DFT results

Nb2Co6B in Fm-3m, #225 was studied in DFT (r2SCAN), where its plasma frequency equals 2.41 eV, its rms Fermi velocity equals 2.32 ×10⁵ m/s and its resistivity times mean free path equals 21.1 ×10⁻¹⁶ Ω m².